PET-MAD-S 1.6 (machine-learned potential) predicts that monoclinic Sr₂Pb₂Bi₃Cl₃ [Cm] has a bulk modulus of 27 GPa.
PET-OMat-S (machine-learned potential) predicts that cubic MgLuYAl [F4̄3m] has a bulk modulus of 54 GPa.
PET-MAD-S 1.6 (machine-learned potential) predicts that orthorhombic SnGeSi₁₄ [Amm2] has a bulk modulus of 82 GPa.
DFT (PBEsol) gives cubic Ti₄Pt₄SnPb₃ [P4̄3m] a bulk modulus of 140 GPa.
EAM (force field) predicts that cubic CoAg₃ [Pm3̄m] has a bulk modulus of 126 GPa.
rev-vdW-DF2 predicts that WMoS2Se2 [Pm] has a bulk modulus of 53 GPa.
DFT (PBE) predicts that rhombohedral Cd₅SSe₄ [R3m] has a bulk modulus of 47 GPa.
DFT (r2SCAN) predicts that monoclinic NiPtAs₄ [P2₁/c] has a bulk modulus of 136 GPa.
MACE-MPA-0 (machine-learned potential) gives trigonal Ti₃CN₂ [P3̄m1] a bulk modulus of 274 GPa.
PET-OMat-S (machine-learned potential) predicts that orthorhombic LaCu₄Ni [Cmmm] has a bulk modulus of 104 GPa.
PET-OMat-S (machine-learned potential) predicts that hexagonal TaNb₂V₃N₆ [P6̄] has a bulk modulus of 297 GPa.
DFT (PBEsol) gives orthorhombic TaWMo₂Si₈ [Pmmm] a bulk modulus of 215 GPa.